- (101̄)-oriented I₂Tl surface in P2₁/c: r2SCAN+rVV10 surface formation energy 0.19 J m⁻²
- Ta2Ru4ZnSn in I41/amd, (101) surface: r2SCAN surface formation energy 2.70 J m⁻²
- (101)-oriented BiHfO₄Sr surface in I4mm: r2SCAN (remark: perhaps lowered by a distortion) surface formation energy 0.38 J m⁻²
- (102)-oriented Be₃Te₄Zn surface in I4̄2m: r2SCAN surface formation energy 0.40 J m⁻²